We ran HSE06 on Ru2Ni3Pt5Pd2 (Imm2) (remark: doubtful: the cells may be in different spin or electronic states, so their differences needn't come from the stated change) and found that its mean density of states in a window of roughly ±0.4 eV centred on EF is 0.570 states/eV per atom. When Ti2TlC (P63/mmc) is calculated with SG4, the mean density of states in a window of roughly ±0.4 eV centred on EF is 0.365 states/eV per atom.